First-principles data

- amorphous SiO$_2$ with 4.1 OH/nm², reaction O-H* + Hf(OtBu)4 → O-Hf(OtBu)3* + tBuOH (Hf(OtBu)4 = tetrakis(tert-butoxo)hafnium) at a full inhibitor layer of (dimethylamino)trimethylsilane (bound by SiMe3(NMe2) + H* → SiC3H9* + C2H7N; 2.8 per nm²), 1.45 nm² cell: HSE06-D3(BJ)//r2SCAN+rVV10 (remark: not checked against measurements; from a constrained structure, not a true saddle; one patch of a glass that a learned potential made; the slab has a lower form) apparent activation energy relative to the separated reactants 1.52 eV, activation barrier from the adsorbed state 2.41 eV
- clean (0001) facet of Ru, reaction HfCp(NMe2)3 → C11H22HfN3* + H* (by C-H scission; HfCp(NMe2)3 = (cyclopentadienyl)tris(dimethylamido)hafnium) at a full inhibitor layer of butanoic acid (bound by nPrCOOH → C4H7O2* + ½ H2; 6.3 per nm²), 1.57 nm² cell: rev-vdW-DF2//r2SCAN+rVV10 (remark: not checked against measurements; a surface atom is drawn up, over an unknown barrier; from a constrained structure, not a true saddle) apparent activation energy relative to the separated reactants 7.71 eV, activation barrier from the adsorbed state 8.25 eV, E$_{TS}$(inhibited) − E$_{TS}$(uninhibited), each at its best site 10.04 eV